Simulation summary

## interstitial O in the subsurface of Si-terminated TaSi2(10-12), most favorable subsurface site in the top 2.15 Å for the most weakly adsorbed atom at a coverage of 9.8 O atoms per nm² (10 per supercell), the rest left on the surface
BEEF-vdW on rescaled rev-vdW-DF2 geometries results
remark: the same calculation in rev-vdW-DF2 missed its lab check on pure metals; reference state: metastable, as a structure with one of the layer's atoms under the surface lies lower
energy referenced to oxygen adsorbed on the surface: -0.27 eV